r²SCAN+D3(BJ)-ATM predicts that the strontium magnesium oxide SrMgO2 [P3121] has a computed Eg^dir of 4.062 eV. DFT (PBEsol) gives Hf2Zr4Ga3N3 [P1] a density of electronic states g(E) within roughly 0.4 eV on either side of the Fermi level of 0.367 states/eV per atom, a polycrystalline shear modulus in the Voigt-Reuss-Hill approximation of 102.1 GPa, a Young's modulus (Voigt–Reuss–Hill average) of 252.1 GPa, a largest normal-mode wavenumber at the simulation cell's Brillouin-zone center of 550.3 cm^-1, an alloy formation enthalpy from the R3m parent compounds Hf2GaN and Zr2GaN of -1.138 meV atom⁻¹ and a Poisson's ratio from the Hill-averaged bulk and shear moduli of 0.235. PET-OMat-S (machine-learned potential) predicts that ditantalum silicide [P4/nmm] has a mean atomic volume of 16.7 Å^3/atom. r²SCAN+D3(BJ) predicts that tetragonal scheelite BiVO4 [I41/a] (-1% uniaxial strain along [001]) has a computed Eg^dir of 2.440 eV.